{"formula": "ordered CdS₀.₂₅Se₀.₂₅Te₀.₅", "sg": "P3m1", "case": "P3m1 atomic arrangement with 30% mixed pairs", "xc": "SevenNet-l3i5 (machine-learned potential)", "atomic volume [Å³ per atom]": 32}
{"formula": "CrTeO6", "sg": "P4mm", "case": "at 5 GPa", "xc": "WC", "remark": "doubtful: so small a gap may close between the k-points", "calculated energy band gap [eV]": 0.0}
{"formula": "ordered NbAs₀.₅P₀.₅", "sg": "Imm2", "case": "+0.8% biaxial strain parallel to (001)", "xc": "vdW-DF-C09", "remark": "doubtful", "DOS within ~0.2 eV of E_F [states/eV per atom]": 0.180, "Fermi-surface average of v_F [10⁵ m/s]": 3.096}
{"formula": "AgI", "sg": "Fm-3m", "xc": "GW (G₀W₀@PBE)", "calculated direct gap E_g,dir [eV]": 3.588, "experiment": "AgI (wurtzite, P63mc): band gap 2.8 eV (300 K)"}
{"formula": "Li₂MgSi₂O₆", "sg": "R-3", "xc": "GGA-PBE", "electron effective mass m* [mₑ]": 0.45}
{"formula": "barium yttrium copper sulfide (Ba₂YCu₅S₆)", "sg": "C2/m", "case": "+0.75% biaxial strain parallel to (100)", "xc": "GGA-PBE", "calculated energy band gap [eV]": 0.9}
{"formula": "cadmium lead selenide (CdPbSe₂)", "sg": "P4mm", "case": "P = 1 GPa", "xc": "r2SCAN+rVV10", "DOS within ~0.2 eV of E_F [states/eV per atom]": 0.117}
{"formula": "wurtzite ZnO", "sg": "P63mc", "case": "+2% uniaxial strain along [1-100], other dimensions held", "xc": "r2SCAN+D3(BJ)-ATM", "electron effective mass m* [mₑ]": 0.19, "experiment": "unstrained ZnO (P63mc): electron mass 0.28 m_e (density-of-states)"}
{"formula": "intermetallic Li₂Pd₃Ni₃", "sg": "Pbam", "xc": "GGA-PBE", "E_f [eV/atom]": -0.2}
{"formula": "LiCrAsI", "sg": "P3m1", "xc": "MACE-MPA-0 (machine-learned potential)", "E_f [eV/atom]": -0.4}
{"formula": "Hg2AsCl", "sg": "R3m", "xc": "GGA-PBE", "DOS within ~0.2 eV of E_F [states/eV per atom]": 0.165}
{"formula": "ordered Ti₂Ge₀.₅Si₀.₅", "sg": "P-6m2", "xc": "AM05", "remark": "doubtful: it includes the strain energy of another functional's geometry", "E_f [eV/atom]": -0.7}
{"formula": "Heusler MnCo₂Sb", "xc": "rSCAN", "atomic volume [Å³ per atom]": 13}
{"formula": "ZrSiO₄", "sg": "F-43m", "xc": "MACE-MPA-0+D3(BJ) (machine-learned potential)", "longitudinal sound speed in the polycrystalline material [km s⁻¹]": 7.510, "transverse acoustic velocity v_T in polycrystalline form [km s⁻¹]": 2.629, "Debye temperature from elastic constants [K]": 308.5, "experiment": "ZrSiO4 (zircon (metamict)): transverse speed of sound 4.086 km/s (298 K, metamict, radiation-damaged; Hill average, ultrasonic pulse); ZrSiO4 (zircon, I41/amd): Debye temperature 725 K (from elastic constants); ZrSiO4 (zircon, metamict): longitudinal speed of sound 8.308 km/s (single crystal, 298 K, metamict (radiation-damaged), Hill average from single-crystal elastic constants, ultrasonic pulse)"}
{"formula": "rhombohedral BiFeO₃", "sg": "R3c", "xc": "GGA-PBEsol", "highest spin moment of any atom [μB]": 3.389, "experiment": "ordered moment 3.7 μB (perovskite, for Fe, neutron diffraction)"}
{"formula": "molybdenum sulfide (MoS₂)", "case": "2D form", "xc": "GGA-PBE", "softest optical mode frequency at q = 0 (negative if unstable) [cm⁻¹]": 276.8}